DFT results

A (110) slab of Ca3SnSe4 [P4/mmm, #123] (5.9 Å slab) was studied in HSE06 hybrid DFT, where its calculated lowest direct bandgap equals 2.296 eV.